{"formula": "Pd4Se", "sg": "Cmcm", "xc": "a learned potential, harmonic, on a structure that the potential relaxed and DFT didn't", "lowest zone-center optical phonon frequency (MLIP, imaginary shown as negative) [cm-1]": 53, "ML-potential frequency of the top Gamma-point phonon excluding the LO shift [cm-1]": 241, "phonon ω_min over cell-doubling q (ML potential, < 0 if imaginary) [cm-1]": 18, "most negative phonon frequency (MLIP, 0 if no imaginary modes) [cm-1]": 0, "maximum phonon frequency (machine-learning potential) [cm-1]": 265, "MLIP-predicted mean phonon wavenumber [cm-1]": 149}
{"formula": "KPb4LaF12", "sg": "C2/m", "xc": "r2SCAN meta-GGA", "net spin moment [μB per atom]": 0.00}
{"formula": "slab of palladium on cobalt on ruthenium (0001) subjected to −0.2 percent strain at 190 °C", "xc": "PBE", "d-band center [eV]": -2.35, "lowest exchange energy Eex with the second layer [eV]": 0.57, "CO–metal stretching vibration frequency in the atop geometry [cm-1]": 403, "θ(CO) [ML]": 0.32}
{"formula": "ZrO2: monoclinic ZrO2 with 2 Cl and 1 F added, and 2 O removed, in charge state +1, structure 95081c", "xc": "PBEsol", "energy change from the start [eV]": -0.61}
{"formula": "Gd₂Ni", "sg": "R3̄m", "xc": "r2SCAN meta-GGA", "calculated Eg [eV]": 0.00}
{"formula": "ReMn2Rh3", "sg": "P4/mmm", "xc": "r2SCAN meta-GGA", "average volume per atom [A^3/atom]": 13.9}
{"formula": "H₂N–Si(NH)–CH₂–Si–OH dimer under +1.5% strain", "xc": "DFT (PBE)", "sum of the strain and steric energies [eV per dimer]": 1.01}
{"formula": "BaCaF₆Sr", "sg": "P3m1", "xc": "r2SCAN meta-GGA", "average volume per atom [A^3/atom]": 16.4}